{"compound": "protolytic elimination of HBr from TiBr4 + H2O2 to form Ti(OOH)Br3 in the gas phase", "method": "ωB97M-V//ωB97X-D3(BJ)", "remark": "this method missed its lab check on transition metals' reaction enthalpies", "reaction enthalpy ΔH_r (298 K) [kJ mol⁻¹]": -13.4, "Gibbs free energy of the products relative to the reactants at 100 °C and 1 bar [kJ mol⁻¹]": -14.0, "Gibbs free energy of the products relative to the reactants at 200 °C and 1 bar [kJ mol⁻¹]": -14.6, "Gibbs free energy of the products relative to the reactants at 300 °C and 1 bar [kJ mol⁻¹]": -15.4, "Gibbs free energy of the products relative to the reactants at 400 °C and 1 bar [kJ mol⁻¹]": -16.4}
{"compound": "gas-phase reaction ZnH(NHtBu) → Zn + tBuNH2", "method": "PBE0-D3(BJ)", "remark": "not checked against measurements", "ΔrH(298 K) [kJ mol⁻¹]": 1.1, "reaction entropy at 298 K and 1 bar [J/(mol K)]": 107}
{"compound": "the gas-phase protolysis RuF5 + N2H4 → Ru(NH2NH)F4 + HF", "method": "r²SCAN-D4//ωB97X-D3(BJ)", "remark": "the same calculation in ωB97M-V missed its lab check on transition metals' reaction enthalpies; spin-contaminated", "reaction enthalpy ΔH_r (298 K) [kJ mol⁻¹]": -150.5}
{"compound": "the gas-phase abstraction SiH(CH3)3 + H → Si(CH3)3 + H2", "method": "CCSD(T)//ωB97X-D3(BJ)", "reaction enthalpy ΔH_r (298 K) [kJ mol⁻¹]": -39.4}
{"compound": "gas-phase reaction CH3CH(CH3)NC(CH3)NC(CH3)CH3 → CH3C(CH3)NC(CH3)N + CH3CHCH3", "method": "ωB97M-V//PBE0-D3(BJ)", "remark": "not checked against measurements", "heat of reaction, ΔH, at 298 K [kJ mol⁻¹]": 320.1}
{"compound": "the gas-phase reaction CH3C(CH2)NC(CH3)NCCH2 → CH3C(NH)NCCH2 + CH2CCH2", "method": "RPBE//PBE0-D3(BJ)", "remark": "not checked against measurements", "heat of reaction, ΔH, at 298 K [kJ mol⁻¹]": 101.8}
{"compound": "the gas-phase reaction SiH2(CH3)2 → SiHCH3 + CH4", "method": "ωB97M-V//PBE0-D3(BJ)", "remark": "not checked against measurements", "heat of reaction, ΔH, at 298 K [kJ mol⁻¹]": 218.8}
{"compound": "the gas-phase reaction InCl2(NHEt) → InCl2(NH2) + C2H4", "method": "CCSD(T)//PBE0-D3(BJ)", "remark": "not checked against measurements", "ΔrH(298 K) [kJ mol⁻¹]": 62.5}
{"compound": "gas-phase reaction GeEt4 + H2O → GeEt3(OH) + C2H6", "method": "PBE0-D3(BJ)", "remark": "not checked against measurements", "ΔrH(298 K) [kJ mol⁻¹]": -48.0, "reaction entropy at 298 K and 1 bar [J/(mol K)]": 26}
{"compound": "gas-phase reaction Si(CH3)3(N(CH3)2) + Si(OH)(NH2)3 → Si(CH3)3(OSi(NH2)3) + HN(CH3)2", "system": "second reactant: a molecular model of a silanol on nitride; surface modeled: silicon nitride", "method": "r²SCAN-D4//ωB97X-D3(BJ)", "remark": "not checked against measurements", "reaction enthalpy ΔH_r (298 K) [kJ mol⁻¹]": -71.6}
{"compound": "gas-phase reaction Ta(NEt2)5 + NH3 → Ta(NH2)(NEt2)4 + HNEt2", "method": "PBE0-D3(BJ)", "remark": "not checked against measurements", "ΔrH(298 K) [kJ mol⁻¹]": -8.7, "reaction entropy at 298 K and 1 bar [J/(mol K)]": 58}
{"compound": "gas-phase oxidative addition Rh(acac) + N2H4 → Rh(acac)(NH2)2", "system": "acac: acetylacetonate", "method": "PW6B95-D3(BJ)//ωB97X-D3(BJ)", "remark": "the same calculation in ωB97M-V missed its lab check on transition metals' reaction enthalpies; a ground state's spin is unsure", "reaction enthalpy ΔH_r (298 K) [kJ mol⁻¹]": -250.2}